Calculations on Bi<sub>2</sub>Se<sub>4</sub>Sr (space group R-3m, no. 166) with the study of doping limits (r2SCAN+rVV10, against HSE06's band edges) yield a n-type doping limit below the conduction-band bottom of 0.36 eV and a p-type doping limit above the valence-band top of 0.77 eV. With the study of doping limits (r2SCAN, against HSE06's band edges), we obtain for CdInPSe (space group R3m, no. 160) a n-type doping limit below the conduction-band bottom of -0.56 eV, a p-type doping limit above the valence-band top of 0.53 eV and a lower doping limit of -0.56 eV. Calculations on Mo<sub>4</sub>O<sub>11</sub>Y<sub>4</sub> (space group Pbam, no. 55) with the study of doping limits (r2SCAN+rVV10, against HSE06's band edges) yield a n-type doping limit below the conduction-band bottom of -1.14 eV. With the study of doping limits (r2SCAN, against HSE06's band edges), we obtain for stannite-type Cu<sub>2</sub>SiTe<sub>4</sub>Zn a n-type doping limit below the conduction-band bottom of 0.67 eV, a p-type doping limit above the valence-band top of -0.11 eV and a lower doping limit of -0.11 eV. Calculations on CdEr<sub>2</sub>S<sub>4</sub> (space group Fd-3m, no. 227) with the study of doping limits (r2SCAN+rVV10, against HSE06's band edges) yield a n-type doping limit below the conduction-band bottom of -0.74 eV and a p-type doping limit above the valence-band top of 0.38 eV. Calculations on AlSiCN (space group P3m1) with the study of doping limits (r2SCAN, against HSE06's band edges) yield a n-type doping limit below the conduction-band bottom of 0.73 eV and a p-type doping limit above the valence-band top of 0.71 eV. With the study of doping limits (r2SCAN, against HSE06's band edges), we obtain for CaBe2N2 (space group I4/mcm) a n-type doping limit below the conduction-band bottom of -0.36 eV. Calculations on Cu2Al2Te3S (space group C2) with the study of doping limits (r2SCAN+rVV10, against HSE06's band edges) yield a n-type doping limit below the conduction-band bottom of 1.148 eV and a p-type doping limit above the valence-band top of -0.15 eV. Calculations on La<sub>2</sub>O<sub>5</sub>Zr (space group Pnma, no. 62) with the study of doping limits (r2SCAN, against HSE06's band edges) yield a n-type doping limit below the conduction-band bottom of 0.64 eV and a p-type doping limit above the valence-band top of 1.28 eV. Calculations on CuIn<sub>2</sub>LiTe<sub>4</sub> (space group I-4, no. 82) with the study of doping limits (r2SCAN+rVV10, against HSE06's band edges) yield a n-type doping limit below the conduction-band bottom of 0.53 eV and a p-type doping limit above the valence-band top of 0.08 eV. With the study of doping limits (r2SCAN, against HSE06's band edges), we obtain for AgAl<sub>3</sub>As<sub>2</sub>Se<sub>2</sub> (space group P-4m2, no. 115) a n-type doping limit below the conduction-band bottom of 0.98 eV and a p-type doping limit above the valence-band top of 0.34 eV. With the study of doping limits (r2SCAN, against HSE06's band edges), we obtain for Al<sub>14</sub>O<sub>33</sub>Sr<sub>12</sub> (space group I-4, no. 82) a n-type doping limit below the conduction-band bottom of -0.38 eV and a p-type doping limit above the valence-band top of 1.15 eV.